DFT results

the Pd4RuSc5(110) surface in P4/mmm, No. 123 (9.1 Å film) was studied in HSE06 hybrid DFT, where its E_vac − EF equals 3.74 eV.

Within r2SCAN+SOC, the Mo4WNb(100) surface in Cmm2, No. 35 (4.7 Å film) is found to have an E_vac − EF of 3.94 eV.

Within DFT (PBEsol), the Zn2SnSb2(100) surface in I4cm, No. 108 (8.3 Å film) is found to have an E_vac − EF of 4.82 eV.

the TaTi5N6(010) surface in C2/m, No. 12 (13.5 Å film) was studied in HSE06 hybrid DFT, where its E_vac − EF equals 2.92 eV.

Within DFT (PBEsol), the (110) surface of AuCu in Pm-3m (8.6 Å film) is found to have an E_vac − EF of 5.06 eV.

Within DFT (PBEsol), the In3Se(11-20) surface in R-3m, No. 166 (7.8 Å film) is found to have an E_vac − EF of 4.01 eV.

A (001) film of GaAg6Au5 (about 12 Å thick ({110} on the underlying tetragonal axes)) was studied in WC, where its E_vac − EF equals 4.51 eV.

the Pt2ZrSr(110) surface in P4/mmm, No. 123 (9.6 Å film) was studied in rMS-RPBEl, where its E_vac − EF equals 2.75 eV.